Simulation summary

Task: estimate the HSE result for W on Mg's site in Mg3CdTe4 in P-43m (an ordered alloy).
Answer: W–Te nearest-neighbour bond length for charge +2 2.64 Å, displacement of W from the lattice site in charge state +2 0.01 Å, W–Te nearest-neighbour bond length for charge +1 2.68 Å, displacement of W from the lattice site in charge state +1 0.08 Å, W–Te nearest-neighbour bond length for charge 0 2.75 Å and displacement of W from the lattice site in charge state 0 0.01 Å